LiBeZrAu in F-43m
functional: PBE0
calculated minimum direct band gap: 1.954 eV

tetragonal Al2ScZr3 in P-4m2, no. 115
functional: PBEsol
DOS within ~0.2 eV of E_F: 0.839 states/eV per atom
direction-averaged Drude plasma frequency: 2.932 eV
ħω_p,ab: 3.093 eV
c-axis Drude plasma frequency: 2.581 eV
directionally averaged resistivity–mean free path product: 18.14 10⁻¹⁶ Ω m²
ρλ perpendicular to the c-axis: 15.98 10⁻¹⁶ Ω m²

tetragonal Hg2MgSe5Zn2 in I-4m2, no. 119
functional: HSE06
V/N: 26.2 A^3/atom

orthorhombic B4NP3 in Imm2, no. 44, (010) plane strained biaxially by +3%, remaining dimensions unchanged
functional: GFN1-xTB (tight binding)
total energy per atom referenced to zero strain: 46.76 meV atom⁻¹
average of the two in-plane principal stresses (tension taken as positive): 16.37 GPa

hexagonal perovskite barium nickelate, under biaxial strain of +1% in the (0001) plane
functional: r2SCAN
relative change in the (0001) interplanar spacing: -0.262 %

orthorhombic Ni3S in Cmcm, no. 63
functional: r2SCAN
lowest zone-center optical phonon frequency (negative if imaginary): 81.20 cm^-1

Ag2Zn in I4/mmm, +1.2% biaxial strain in the (100) plane
functional: HSE12s
remark: without LO-TO splitting
highest optical phonon frequency at Γ: 152 cm^-1

orthorhombic Co2FeSn3 in Cmmm, no. 65
functional: r2SCAN
remark: not the ground state; doubtful: it relaxed to a cell whose proportions differ from the given one's by over 8%
E_f: 0.06 eV per atom

rhombohedral Pb4S4SeSn in R-3m, no. 166, under biaxial strain of -2% in the (0001) plane
functional: PET-MAD-S 1.6 (machine-learned potential)
remark: without LO-TO splitting
highest optical phonon frequency at Γ: 256 cm^-1

Sr2NiCuP2 in Amm2
functional: r2SCAN
V/N: 20.3 A^3/atom

cubic CaCu4In in F-43m, no. 216, +1.5% [001] uniaxial strain
functional: HSE03
calculated band gap: 0.00 eV

rhombohedral BiS3Sc in R3c, no. 161
functional: rVV10
calculated band gap: 1.59 eV